Calculated properties

* Be diffusion along the Σ5 (210)[001] symmetric tilt grain boundary in fcc Rh: DFT (r2SCAN) (remark: this method missed its lab check) activation energy Q for diffusion parallel to [001], incl. any defect formation 1.71 eV, activation energy Q for diffusion parallel to [1$\bar{2}$0], incl. any defect formation 2.32 eV, activation energy difference relative to bulk diffusion, along the easiest direction -1.30 eV, Q$_{gb}$,min − Q$_{bulk}$ + E$_{seg}$ -2.46 eV